Calculated properties

optB86b-vdW on r²SCAN geometries predicts that In on Al's site in AuAl2 (space group Fm-3m) (rich limits set by the pure elements or spontaneous vacancies, ignoring other compounds) (remark: not checked against measurements) has a solution energy (Au-rich, In from bulk In) of 0.05 eV and a solution energy (Al-rich, In from bulk In) of 0.71 eV.

optB86b-vdW on r²SCAN geometries gives the Pd interstitial (Pd<sub>i</sub>) in TaN (space group P-62m, no. 189) (remark: not checked against measurements; may not be converged with the cell's size; it pushes an atom of N off its site) a solution energy (against bulk Pd) of 7.48 eV.

r²SCAN predicts that Sb on N's site in Nb2N (space group P-31m) (the lowest of the inequivalent sites) (remark: not checked against measurements) has a solution energy (against bulk Sb and N2) of 8.70 eV.

PBEsol on r²SCAN geometries gives an Sb atom dissolved interstitially in amorphous Si<sub>3</sub>N<sub>4</sub> (charge state +3, E<sub>F</sub> at midgap, averaged over the lowest-energy site of each cell) (remark: not checked against measurements; a learned potential made the glass; the guest binds to a flaw of the glass in some cells) a solution energy (against a free Sb atom) of 1.10 eV.

rev-vdW-DF2 on r²SCAN+rVV10 geometries gives one HCl molecule in ordinary-density a-SiO<sub>2</sub> constructed with a bond-switching algorithm (energetically preferred site in one glass model, centered 3.18 Å from the nearest atom of the unperturbed network, closest approach H–O at 1.93 Å) (remark: not checked against measurements; the glass is a bond-switching model) a solution energy (from the free gas, negative if bound) of -0.39 eV.

optB86b-vdW on r²SCAN geometries gives a substitutional Ga dopant (GaAl) in Al (space group Fm-3m, no. 225) (remark: not checked against measurements) a solution energy (against bulk Ga) of 0.13 eV.

PBEsol on rescaled r²SCAN geometries predicts that the Cl interstitial (Cl<sub>i</sub>) in WSi<sub>2</sub> (space group I4/mmm, no. 139) (lowest-energy site, Cl coordinated by 2 W and 6 Si, relative to gas-phase Cl<sub>2</sub>) (remark: not checked against measurements) has a solution energy (without zero-point energy) of 8.11 eV and a solution energy (with zero-point energy from r2SCAN) of 8.16 eV.

r²SCAN predicts that an Os-on-Si substitution (OsSi) in TaSi<sub>2</sub> (space group P6<sub>2</sub>22, no. 180) (remark: not checked against measurements) has a solution energy (against bulk Os and bulk Si) of 1.99 eV.

PBEsol on r²SCAN geometries predicts that La on Si's site in NiSi2 (space group Fm-3m) (remark: not checked against measurements) has a solution energy (against bulk La and bulk Si) of 2.99 eV.

HSE06 on r²SCAN geometries predicts that an Zn atom dissolved interstitially in amorphous La<sub>2</sub>O<sub>3</sub> (charge state +2, E<sub>F</sub> at midgap, averaged over the lowest-energy site of each cell) (remark: not checked against measurements; a learned potential made the glass; the glass settled further in some cells) has a solution energy (against a free Zn atom) of -1.95 eV.

PBE0-D3(BJ) on r²SCAN+rVV10 geometries gives one He atom in amorphous Ta3N5 (at one cell's lowest site, centred 2.37 Å from the nearest atom of the undisturbed glass, closest contact He to N 2.45 Å) (remark: not checked against measurements; a learned potential made the glass) a solution energy (from the free gas, negative if bound) of 0.19 eV.

r²SCAN predicts that a Pd-on-Ni substitution (PdNi) in Ni<sub>2</sub>Al<sub>3</sub> (space group P-3m1, no. 164) (chemical potentials bounded by the elemental phases or spontaneous vacancy formation, competing compounds not considered) (remark: not checked against measurements) has a solution energy (Ni-rich, Pd from bulk Pd) of -0.21 eV and a solution energy (Al-rich, Pd from bulk Pd) of -1.80 eV.